Simulation summary

- BaLa₂Si₂S₂ (R3̄m, #166): r2SCAN meta-GGA net magnetic moment μ 0.00 μB/atom
- Sr₃MoO₆ (P1, #1): r2SCAN meta-GGA net magnetic moment μ 0.00 μB/atom
- ScTi₃C₃ (Pm3̄m, #221): r2SCAN meta-GGA net magnetic moment μ 0.00 μB/atom
- ordered In₀.₅Ga₀.₁₂₅Al₀.₃₇₅TeI₀.₅Br₀.₅ (P3m1, #156): r2SCAN+rVV10 net magnetic moment μ 0.00 μB/atom
- MoReGe₃As (Cm, #8): r2SCAN meta-GGA net magnetic moment μ 0.00 μB/atom
- Cs₄B₆Sb₁₁ (F23, #196): HSE06 hybrid DFT net magnetic moment μ 0.00 μB/atom
- Co₂RhTe₄ (Fd3̄m, #227): r2SCAN meta-GGA net magnetic moment μ 0.00 μB/atom
- BaSr2O2(O2) (I4/mmm): HSE06 hybrid DFT net magnetic moment μ 0.00 μB/atom
- NaBO2 (R-3c): r2SCAN meta-GGA net magnetic moment μ 0.00 μB/atom
- Cs₂SrSiSe₄ (P2₁/c, #14): r2SCAN meta-GGA net magnetic moment μ 0.00 μB/atom
- HfZr₂O (Pnna, #52): r2SCAN meta-GGA net magnetic moment μ 0.00 μB/atom
- Zr₂Nb₄In (Cmmm, #65): r2SCAN+rVV10 net magnetic moment μ 0.00 μB/atom